{"compound": "nickeline (nickel monoarsenide)", "space_group": "P63/mmc", "method": "DFT (r2SCAN)", "resistivity–mean free path product in the basal plane [10⁻¹⁶ Ω m²]": 8.736, "(ρλ)_c [10⁻¹⁶ Ω m²]": 7.725}
{"compound": "β-Sn", "space_group": "I41/amd", "system": "at 8 GPa", "method": "DFT (PBE)", "resistivity–mean free path product in the basal plane [10⁻¹⁶ Ω m²]": 7.588, "(ρλ)_c [10⁻¹⁶ Ω m²]": 8.739}
{"compound": "tetragonal diplatinum silicide", "system": "(001) in-plane biaxial strain of +1.5%", "method": "DFT (r2SCAN)", "resistivity–mean free path product in the basal plane [10⁻¹⁶ Ω m²]": 16.59, "(ρλ)_c [10⁻¹⁶ Ω m²]": 6.558, "E_strain [meV/atom]": 7.590, "mean biaxial stress (tension positive) [GPa]": 4.942}
{"compound": "hcp Mg", "space_group": "P63/mmc", "system": "-3% biaxial strain in the (0001) plane", "method": "DFT (r2SCAN)", "resistivity–mean free path product in the basal plane [10⁻¹⁶ Ω m²]": 11.45, "(ρλ)_c [10⁻¹⁶ Ω m²]": 8.943, "mean biaxial stress (tension positive) [GPa]": -2.353}
{"compound": "trigonal Ta1 W2", "space_group": "P-3m1", "method": "DFT (PBEsol)", "resistivity–mean free path product in the basal plane [10⁻¹⁶ Ω m²]": 8.629, "(ρλ)_c [10⁻¹⁶ Ω m²]": 8.532}
{"compound": "Ti", "space_group": "Fm-3m", "system": "+1.6% biaxial strain in the (111) plane, other dimensions held", "method": "DFT (PBE)", "resistivity–mean free path product in the basal plane [10⁻¹⁶ Ω m²]": 5.654, "(ρλ)_c [10⁻¹⁶ Ω m²]": 5.918, "E_strain [meV/atom]": 7.380, "mean biaxial stress (tension positive) [GPa]": 3.962}
{"compound": "Pd", "space_group": "Fm-3m", "system": "+1.2% uniaxial strain along [001]", "method": "DFT (r2SCAN)", "resistivity–mean free path product in the basal plane [10⁻¹⁶ Ω m²]": 4.486, "(ρλ)_c [10⁻¹⁶ Ω m²]": 4.464, "E_strain [meV/atom]": 0.437, "uniaxial tensile stress (negative in compression) [GPa]": 0.832}
{"compound": "hexagonal close-packed lutecium", "system": "-1% strain applied along the [0001] axis", "method": "DFT (r2SCAN)", "resistivity–mean free path product in the basal plane [10⁻¹⁶ Ω m²]": 15.28, "(ρλ)_c [10⁻¹⁶ Ω m²]": 5.920, "E_strain [meV/atom]": 0.879, "uniaxial tensile stress (negative in compression) [GPa]": -0.921}